First-principles data

Task: estimate the HSE06 hybrid DFT result for the Si–H complex (Si_La–H_i) in hexagonal La2O3 (charge +1, spin 1/2, about C1 symmetry, nucleus: Si with 4 O at 1.64 to 1.67 Å, part of the defect, 4.07 Å from the atom with the most spin) (remark: this charge is never the stable one; probably depends on the cell's size).
Answer: ∫(ρ↑ − ρ↓) dV over the atom's Voronoi cell 0.003 electrons, Ns↑ − Ns↓ in the atom's PAW sphere 0.001 electrons, Np↑ − Np↓ in the atom's PAW sphere 0.001 electrons and Nd↑ − Nd↓ in the atom's PAW sphere 0.001 electrons

Q: What does r²SCAN on HSE06 geometries give for the Ge–S complex (Ge_Si–S_Si) in diamond cubic Si (charge +1, spin 1/2, about C3v symmetry, nucleus: Ge with 3 Si at 2.36 Å, part of the defect and with the most spin)?
A: The ∫(ρ↑ − ρ↓) dV over the atom's Voronoi cell is 0.338 electrons.

Task: estimate the r²SCAN on HSE06 geometries result for the Zr–vacancy complex (Zr_Hf–V_O) in monoclinic HfO2 (charge +1, spin 1/2, on the O site with 3 Hf at a mean 2.08 Å, about C1 symmetry, nucleus: Hf with 7 O at 2.05 to 2.25 Å, 3.4 Å from the atom with the most spin).
Answer: ∫(ρ↑ − ρ↓) dV over the atom's Voronoi cell 0.005 electrons

Task: estimate the HSE06 hybrid DFT result for the Y–vacancy complex (Y_Zr–V_O) in zircon-type ZrSiO4 (charge 0, spin 1/2, about Cs symmetry, nucleus: Y with 7 O at 2.17 to 2.37 Å, part of the defect, 3.7 Å from the atom with the most spin) (remark: this charge is never the stable one).
Answer: ∫(ρ↑ − ρ↓) dV over the atom's Voronoi cell 0.062 electrons, Ns↑ − Ns↓ in the atom's PAW sphere 0.002 electrons, Np↑ − Np↓ in the atom's PAW sphere 0.012 electrons, Nd↑ − Nd↓ in the atom's PAW sphere 0.017 electrons and f-electron spin density integrated over the atomic PAW sphere 0.002 electrons

Q: What does r²SCAN on HSE06 geometries give for the Mg–Mg complex (Mg_Si–Mg_Si) in 4H-SiC (4H polytype, charge -1, spin 3/2, on the hexagonal site of Si and the quasi-cubic site of Si, about C1 symmetry, nucleus: C with 3 Si at 1.82 to 1.84 Å and 1 Mg at 2.10 Å, 3.21 Å from the atom with the most spin)?
A: The ∫(ρ↑ − ρ↓) dV over the atom's Voronoi cell is 0.183 electrons.

Q: What does DD-PBE0 on HSE06 geometries give for the Al–vacancy complex (Al_Y–V_O) in cubic Y2O3 (charge +1, spin 1/2, on the Y site with 6 O at a mean 2.28 Å, about C1 symmetry, nucleus: Y with 5 O at 2.21 to 2.37 Å, with the most spin)?
A: The ∫(ρ↑ − ρ↓) dV over the atom's Voronoi cell is 0.237 electrons.

Q: What does DD-PBE0 on HSE06 geometries give for Mn at the Ga position in zincblende GaAs (charge 0, spin 2, about C3v symmetry, nucleus: Ga with 4 As at 2.45 to 2.46 Å, 4.0 Å from the atom with the most spin, mean of 3 alike)?
A: The ∫(ρ↑ − ρ↓) dV over the atom's Voronoi cell is 0.004 electrons.

Task: estimate the DD-PBE0 on HSE06 geometries result for the Sr–vacancy complex (Sr_Hf–V_O) in HfZrO4 [No. 7] (polar orthorhombic phase, Hf and Zr in alternate (001) planes, charge -1, spin 1/2, on the O site with 2 Hf and 1 Zr at a mean 2.11 Å, about C1 symmetry, nucleus: Hf with 6 O at 2.03 to 2.22 Å, 3.59 Å from the atom with the most spin).
Answer: ∫(ρ↑ − ρ↓) dV over the atom's Voronoi cell 0.158 electrons

Q: What does HSE06 hybrid DFT give for the Ga–vacancy complex (Ga_Al–V_N) in 2H-AlN (charge 0, spin 1/2, about C1 symmetry, nucleus: Ga with 3 N at 1.97 to 2.00 Å, part of the defect and with the most spin)?
A: The ∫(ρ↑ − ρ↓) dV over the atom's Voronoi cell is 0.266 electrons, the Ns↑ − Ns↓ in the atom's PAW sphere is 0.099 electrons, the Np↑ − Np↓ in the atom's PAW sphere is 0.090 electrons and the Nd↑ − Nd↓ in the atom's PAW sphere is 0.001 electrons.

Q: What does r²SCAN on HSE06 geometries give for a substitutional Zn impurity in diamond (C) (charge +1, spin 3/2, about Td symmetry, nucleus: C with 3 C at 1.50 Å and 1 Zn at 1.82 Å, with the most spin, mean of 4 alike)?
A: The ∫(ρ↑ − ρ↓) dV over the atom's Voronoi cell is 0.364 electrons.

Q: What does r²SCAN on HSE06 geometries give for Co at the Ti position in antiferrodistortive SrTiO3 (charge 0, spin 1/2, about C1 symmetry, nucleus: Co with 6 O at 1.82 to 1.95 Å, part of the defect and with the most spin) (remark: some of the distortion may be the host's own)?
A: The ∫(ρ↑ − ρ↓) dV over the atom's Voronoi cell is 0.833 electrons.

Q: What does DD-PBE0 on HSE06 geometries give for the Te–vacancy complex (Te_P–V_Ga) in 3C-GaP (charge -1, spin 1/2, about Cs symmetry, nucleus: P with 4 Ga at 2.36 to 2.38 Å, 3.79 Å from the atom with the most spin, mean of 2 alike)?
A: The ∫(ρ↑ − ρ↓) dV over the atom's Voronoi cell is 0.046 electrons.

Q: What does r²SCAN on HSE06 geometries give for Bi at the Al position in alpha-Al2O3 [No. 167] (charge -1, spin 1/2, about C3 symmetry, nucleus: Bi with 3 O at 2.14 Å, part of the defect and with the most spin)?
A: The ∫(ρ↑ − ρ↓) dV over the atom's Voronoi cell is 0.489 electrons.

Task: estimate the r²SCAN on HSE06 geometries result for C on N's site next to C on N's site in Si2N2O [Cmc21] (charge 0, spin 1, about C1 symmetry, nucleus: Si with 1 O at 1.63 Å, 2 N at 1.72 to 1.73 Å and 1 C at 1.81 Å, 1.81 Å from the atom with the most spin).
Answer: ∫(ρ↑ − ρ↓) dV over the atom's Voronoi cell 0.013 electrons

Q: What does PBEsol on HSE06 geometries give for Cd on Ga's site next to Cd on Ga's site in wurtzite GaN [P63mc] (charge -1, spin 1/2, about Cs symmetry, nucleus: Cd with 4 N at 2.15 to 2.19 Å, part of the defect, 2.19 Å from the atom with the most spin, the higher in isotropic coupling's size of 2 such)?
A: The ∫(ρ↑ − ρ↓) dV over the atom's Voronoi cell is 0.037 electrons.

Q: What does PBEsol on HSE06 geometries give for a substitutional Cd impurity in diamond-cubic Ge (at the measured lattice, charge -1, spin 1/2, about Cs symmetry, nucleus: Ge with 3 Ge at 2.42 to 2.43 Å and 1 Cd at 2.51 Å, 4.15 Å from the atom with the most spin) (remark: probably depends on the cell's size; sensitive to the k-mesh)?
A: The ∫(ρ↑ − ρ↓) dV over the atom's Voronoi cell is 0.006 electrons.

Task: estimate the DD-PBE0 on HSE06 geometries result for Zn at the Si position in zincblende SiGe [No. 216] (an ordered alloy, charge -1, spin 1/2, about Cs symmetry, nucleus: Si with 4 Ge at 2.40 to 2.41 Å, 6.05 Å from the atom with the most spin, mean of 2 alike) (remark: probably depends on the cell's size).
Answer: ∫(ρ↑ − ρ↓) dV over the atom's Voronoi cell 0.027 electrons

Task: estimate the PBEsol on HSE06 geometries result for the Hf–Mg complex (Hf_Si–Mg_Si) in β-Si3N4 (charge -1, spin 1/2, about Cs symmetry, nucleus: Si with 4 N at 1.69 to 1.72 Å, 1.69 Å from the atom with the most spin).
Answer: ∫(ρ↑ − ρ↓) dV over the atom's Voronoi cell 0.010 electrons

Task: estimate the PBEsol on HSE06 geometries result for Co at the Mg position in periclase (MgO) (charge -1, spin 1, about Oh symmetry, nucleus: Co with 6 O at 2.21 Å, part of the defect and with the most spin).
Answer: ∫(ρ↑ − ρ↓) dV over the atom's Voronoi cell 1.849 electrons

Q: What does DD-PBE0 on HSE06 geometries give for the Ga–vacancy complex (Ga_Ti–V_O) in rutile TiO2 (charge 0, spin 1/2, about C1 symmetry, nucleus: Ti with 6 O at 1.86 to 2.03 Å, 2.83 Å from the atom with the most spin) (remark: the defect's images may have set the spin's place)?
A: The ∫(ρ↑ − ρ↓) dV over the atom's Voronoi cell is 0.110 electrons.